Simulation summary

substitutional Ta on Ru sites at the RuAl(110)/TiN(111) interface (Ti-terminated TiN), most stable site, one solute atom per 1.64 nm², matched at 13:21 surface cells, rotated by 11.3°, TiN strained by 1.7% and -1.2%
functional: DFT-r2SCAN
remark: an idealized interface, with no sites tried inside the TiN
nearest Ru neighbor distance of the Ta solute: 2.58 angstrom
nearest Al neighbor distance of the Ta solute: 2.69 angstrom
net Bader charge of the Ta solute: 0.73 e
Voronoi volume of the Ta solute: 14.6 Å^3